{"formula": "BiVLu2O8", "sg": "I-4", "xc": "r²SCAN", "remark": "doubtful: the cell and its end members may not have kept one structure", "mixing enthalpy with respect to I41/a LuVO4 and I41/a LuBiO4 [meV atom⁻¹]": 25.98}